DFT results

Compound, Space group, Functional, Remark, Result
MgMnPd6, P4/mmm, DFT (r2SCAN), -, nearest-neighbour bond length d(Mn–Pd) 2.75 Å; minimum Pd–Pd interatomic distance 2.75 Å; nearest-neighbour bond length d(Mg–Pd) 2.77 Å
In2GeI8, C2/m, r2SCAN+rVV10, -, electron effective mass m* parallel to the reciprocal axis a* 0.31 m0; effective electron mass in the b direction 0.40 m0; effective electron mass in the c direction 2.8 m0
Sr2PtIn, Amm2, DFT (r2SCAN), -, imaginary part of the dielectric constant due to interband transitions at 3 eV 6.8; imaginary part of the dielectric constant due to interband transitions at 5 eV 3.5
Gd2W2O9, Cmcm, r2SCAN shifted to the HSE06 gap, -, direct optical absorption onset E_onset at 1 μm⁻¹ 4.02 eV; calculated absorption threshold measured from the band-gap energy 0.41 eV; direct optical absorption onset E_onset at 10 μm⁻¹ 4.42 eV; direct absorption coefficient at 589 nm 0.00 per μm; ideal solar conversion efficiency of a 0.5 micron thick PV cell without phonon-assisted absorption 0.1 %
Ca3O2(AsO4), Cmc2_1, DFT (r2SCAN), -, shear modulus μ 35.9 GPa; Young's modulus (Y) 92.8 GPa; lateral contraction ratio ν 0.29; density 3.42 g/cc; inverse volume compressibility 73.5 GPa; A^U 0.63
MnCo2GaC, P4/mmm, DFT (r2SCAN), -, ωp 1.82 eV; Fermi-surface rms average of vF 1.89 ×10⁵ m/s; figure of merit ρ0λ 32.1 ×10⁻¹⁶ Ω m²; minimum unscreened plasma frequency 1.61 eV; highest plasma frequency ωp in any direction 2.18 eV; product of bulk resistivity and mean free path (ρ0λ) along the optimal axis 23.5 ×10⁻¹⁶ Ω m²
LaCrMoO6, P-31c, r2SCAN+U, -, magnetic Curie temperature 25 K; mean-field transition temperature TMF 40 K; θCW 40 K; spin wave (SW) bandwidth WSW 10 meV; magnon stiffness constant D 19 meV Å²; magnetic exchange stiffness (Aex) 0.19 pJ/m
Sc2Nb2C3, C2/m, DFT (r2SCAN), -, enthalpy of formation -0.74 eV atom⁻¹
La5Y3, Pmmm, DFT (r2SCAN), -, shear modulus μ 18.1 GPa; Young's modulus (Y) 44.6 GPa; lateral contraction ratio ν 0.23; density 5.49 g/cc; inverse volume compressibility 27.5 GPa; A^U 0.93
Ac6TeO12, R-3, hybrid DFT (HSE06), -, calculated electronic band gap 4.11 eV
Tl4SnS4, P2_1/c, r2SCAN+rVV10, -, enthalpy of formation -0.50 eV atom⁻¹
Sc2ZrFe4Ge4, Immm, DFT (r2SCAN), -, Ge 4s PDOS per atom integrated over occupied states 1.4; occupied Ge 4s band centre relative to EF -9.40 eV; Ge 4p PDOS per atom integrated over occupied states 3.3; occupied Ge 4p band centre relative to EF -3.40 eV
Y2CuAl, P4/mmm, DFT (r2SCAN), -, L* (CIELAB colour) 78; colour parameter a* 0.00; b* coordinate in CIELAB colour space 2; chroma in the CIE L*a*b* colour space 2
BaAgSb2, P4/nmm, r2SCAN+rVV10, -, ωp 3.70 eV; Fermi-surface rms average of vF 4.50 ×10⁵ m/s; figure of merit ρ0λ 19.8 ×10⁻¹⁶ Ω m²; minimum unscreened plasma frequency 1.03 eV; highest plasma frequency ωp in any direction 4.47 eV; product of bulk resistivity and mean free path (ρ0λ) along the optimal axis 13.9 ×10⁻¹⁶ Ω m²
Ca2Pd2Cu, Fdd2, DFT (r2SCAN), -, bulk resistivity times mean free path along the axis where the product is largest 29.6 ×10⁻¹⁶ Ω m²
KPI4, C2, hybrid DFT (HSE06), -, calculated electronic band gap 2.52 eV
orthorhombic silver thiocyanate, -, DFT (r2SCAN), -, Ag 4d PDOS per atom integrated over occupied states 9.9; DOS-weighted average of E − E_VBM over occupied Ag 4d states -2.68 eV; C 2p PDOS per atom integrated over occupied states 2.1; DOS-weighted average of E − E_VBM over occupied C 2p states -4.97 eV; N 2p PDOS per atom integrated over occupied states 3.7; DOS-weighted average of E − E_VBM over occupied N 2p states -4.45 eV
K2CdZnCl6, R-3, r2SCAN+rVV10, -, energy above the hull (EAH) 39 meV per atom; cohesive energy 3.05 eV atom⁻¹; density 3.16 g/cc
KGdP4O12, P21, DFT (r2SCAN), -, net magnetic moment μ 0.39 μB per atom
NaCrHfS4, P2/m, DFT (r2SCAN), -, magnitude of the spin contribution to the chromium magnetic moment in the presence of SOC 2.77 μB
AgHfSi2O7, C2, DFT (r2SCAN), -, density 5.61 g/cc
Na2HgMnCl6, P2_1/c, r2SCAN+U, -, average QTAIM atomic volume of Na 9.8 Å^3; average QTAIM atomic volume of Hg 19.8 Å^3; average QTAIM atomic volume of Mn 11.3 Å^3; average QTAIM atomic volume of Cl 30.2 Å^3
BaPdPtSb2, I4/mmm, r2SCAN+rVV10, "metallic, and in good metals electrons carry most of the heat", "κe at 300 K (Wiedemann–Franz, r2SCAN) 20 W/(m·K); B/G 2.46; longitudinal speed of sound 3.83 km s⁻¹; sound velocity vT (shear mode) 1.97 km s⁻¹; vm 2.21 km s⁻¹; Debye temperature 227 K; κ_min 0.52 W/(m·K)"
Cs5Tl2Br12, P-1, r2SCAN+rVV10, -, net magnetic moment μ 0.05 μB per atom